Simulation summary

Conduction electrons in BiSiSe3 [R-3] was studied in HSE06 + SOC, where its Seebeck coefficient at 900 K and a carrier concentration of 1e+18 cm⁻³ equals -414 μV/K, its Seebeck coefficient at 900 K and a carrier concentration of 1e+19 cm⁻³ equals -320 μV/K, its Seebeck coefficient at 900 K and a carrier concentration of 1e+20 cm⁻³ equals -168 μV/K and its Seebeck coefficient at 900 K and a carrier concentration of 1e+21 cm⁻³ equals -85 μV/K.
MoAl12 [Im-3] was studied in r²SCAN, where its EPC constant λ equals 0.30, its proportion of the total e-ph coupling strength λ carried by the three lowest-lying branches equals 14 %, its superconducting transition temperature equals 0.00 K, its anisotropic T_c equals 0.00 K, its renormalized Sommerfeld coefficient γ_0(1 + λ_ep) equals 10 mJ/(K² mol of formula units) and its density of states at the Fermi level for both spins equals 0.25 per eV per atom.
BaErCuS3 [Cmcm] (at 600 K) was studied in r²SCAN, where its κ_L,a equals 1.9 W/(m·K), its lattice thermal conductivity κ_l in the b direction equals 0.93 W/(m·K) and its lattice thermal conductivity along [001] equals 1.2 W/(m·K).
Within r2SCAN+U, BaCrF5 [P212121] (at 600 K) is found to have an ω at 50% κ_ph accumulation of 46 1/cm and an ω at 90% κ_ph accumulation of 258 1/cm.
Li4Ta3NbO12 [R3] was studied in r²SCAN (remark: signs depend on the cell's orientation), where its electronic part of the linear electro-optic coefficient r33 equals -2.96 pm/V, its electronic part of the linear electro-optic coefficient r51 equals -0.62 pm/V, its electronic part of the linear electro-optic coefficient r13 equals -0.62 pm/V, its electronic part of the linear electro-optic coefficient r22 equals -0.03 pm/V, its electronic part of the linear electro-optic coefficient r11 equals 0.04 pm/V and its electronic part of the linear electro-optic coefficient r41 equals 0.00 pm/V.
Within r2SCAN+rVV10, Ba2Bi2O2Te3 [C2/m] is found to have a dω/dP of the highest-frequency phonon of 1.2 cm-1/GPa, a γ_i of the highest-frequency mode of 0.09, a lowest Grüneisen parameter among modes from 50 cm-1 upward of 0.08 and a bulk modulus of 36 GPa.
Cd3Te2Se [Cc] was studied in r2SCAN + SOC (remark: The undoped crystal's own electrons and holes change the coefficient by 10 μV/K or more up to 10¹⁸ per cm³ at 900 K, and the second set's often at heavier doping and lower temperature too. Those values hang on the gap, and on giving electrons and holes the same relaxation time. r2SCAN usually makes a gap too narrow. HSE06 gives these bands a gap of 1.23 eV), where its number density of carriers of each sign without doping at 600 K equals 2.1e+15 cm^-3 and its number density of carriers of each sign without doping at 900 K equals 7.7e+16 cm^-3.
orthorhombic ZnAs was studied in r²SCAN, where its average vibrational frequency of the zinc atoms equals 130 1/cm and its average vibrational frequency of the arsenic atoms equals 171 1/cm.
Within r2SCAN+rVV10, Ag2GeTe3 [Cmc21] is found to have an Ag root mean square displacement (1D RMSD) at 298 K of 0.202 angstrom, a Ge root mean square displacement (1D RMSD) at 298 K of 0.125 angstrom and a Te root mean square displacement (1D RMSD) at 298 K of 0.151 angstrom.
Within r2SCAN + SOC, ScSiSe3 [R-3] (remark: The undoped crystal's own electrons and holes change the coefficient by 10 μV/K or more up to 10¹⁸ per cm³ at 900 K, and the second set's often at heavier doping and lower temperature too. Those values hang on the gap, and on giving electrons and holes the same relaxation time. r2SCAN usually makes a gap too narrow. HSE06 gives these bands a gap of 2.02 eV) is found to have an undoped thermopower S at 900 K with relaxation time inversely proportional to the DOS of -714 μV/K.
Holes in the valence band of Ba2La2O5 [Pnma] was studied in r2SCAN + SOC, where its Seebeck coefficient at 300 K and a carrier concentration of 1e+18 cm⁻³ equals 656 μV/K, its Seebeck coefficient at 300 K and a carrier concentration of 1e+19 cm⁻³ equals 459 μV/K, its Seebeck coefficient at 300 K and a carrier concentration of 1e+20 cm⁻³ equals 275 μV/K and its Seebeck coefficient at 300 K and a carrier concentration of 1e+21 cm⁻³ equals 126 μV/K.
Within HSE06 + SOC, BiAsSe3 [P21/m] is found to have an undoped electrical conductivity over relaxation time along the best-conducting direction at 300 K of 0.0074 ×10¹⁸ per Ω m s, an undoped electrical conductivity over relaxation time along the best-conducting direction at 600 K of 0.34 ×10¹⁸ per Ω m s, an undoped electrical conductivity over relaxation time along the best-conducting direction at 900 K of 1.6 ×10¹⁸ per Ω m s, a σ/τ (no doping, second principal direction, T = 300 K) of 0.0044 ×10¹⁸ per Ω m s, a σ/τ (no doping, second principal direction, T = 600 K) of 0.22 ×10¹⁸ per Ω m s and a σ/τ (no doping, second principal direction, T = 900 K) of 0.99 ×10¹⁸ per Ω m s.
BaAl4S7 [Pmn21] was studied in r²SCAN, where its P_s equals 47.6 μC/cm2, its upper-bound estimate of the polarization reversal barrier E_b equals 95.7 meV atom⁻¹, its upper bound to the double-well depth of the polar distortion equals 95.7 meV atom⁻¹, its intrinsic coercive field E_c (upper bound) equals 32.6 MV/cm and its energy difference ΔE (non-polar reference minus polar structure) equals 95.7 meV atom⁻¹.
Within HSE06 + SOC, electrons in BaGe2O5 [Cmce] is found to have a highest power factor normalised by the relaxation time at 300 K of 2.4 ×10¹⁰ W/(m K² s), a highest power factor normalised by the relaxation time at 600 K of 7.2 ×10¹⁰ W/(m K² s) and a highest power factor normalised by the relaxation time at 900 K of 13 ×10¹⁰ W/(m K² s).
Conduction electrons in HfZr2Pt4Sb4 [I-42m] was studied in r2SCAN + SOC (remark: The undoped crystal's own electrons and holes change the coefficient by 10 μV/K or more up to 10¹⁸ per cm³ at 900 K, and the second set's often at heavier doping and lower temperature too. Those values hang on the gap, and on giving electrons and holes the same relaxation time. HSE06 gives these bands a gap of 1.15 eV), where its maximum PF/τ at 300 K with a Seebeck coefficient of at least 100 μV/K in magnitude equals 2.6 ×10¹⁰ W/(m K² s) and its maximum PF/τ at 600 K with a Seebeck coefficient of at least 100 μV/K in magnitude equals 27 ×10¹⁰ W/(m K² s).
TiVO4 [I41md] was studied in r2SCAN+U, where its energy above hull (E_hull) equals 21 meV atom⁻¹ and its density equals 4.45 g/cm^3.